InAl₆, slab cut parallel to the (100) plane, film thickness ~14 Å, {221}-oriented with respect to the parent cubic axes by DFT-LDA => work function Φ 4.2 eV